Computed values

* Y2Pt3Si in Pc, spin-restricted: DFT-r2SCAN formation energy per atom -1.28 eV per atom
* Li8Tl4Bi3Sb in P-3m1: r²SCAN+rVV10 formation energy per atom -0.41 eV per atom
* Bi4As2S3 in C2/m: r²SCAN+rVV10 formation energy per atom -0.23 eV per atom
* copper peroxide (CuO2) in Pa-3: r²SCAN+U formation energy per atom -0.15 eV per atom
* MnFe3PtB4 in P42mc: DFT-r2SCAN formation energy per atom -0.29 eV per atom
* Ba3FeWN5 in Pnma: DFT-r2SCAN formation energy per atom -0.76 eV per atom
* NbPt3 in Pm-3m: DFT-r2SCAN formation energy per atom -0.56 eV per atom
* LaBiZnO4 in Pca21: r²SCAN+rVV10 formation energy per atom -2.19 eV per atom
* AuSnF3 in I4/mmm: r²SCAN+rVV10 formation energy per atom -1.84 eV per atom
* Mn2SnSiO6 in P2_1/c: r²SCAN+U+rVV10 formation energy per atom -2.31 eV per atom
* ZnCo3Fe7GeO16 in P1: r²SCAN+U formation energy per atom -1.63 eV per atom
* hexagonal dicobalt germanide: DFT-r2SCAN formation energy per atom 0.07 eV per atom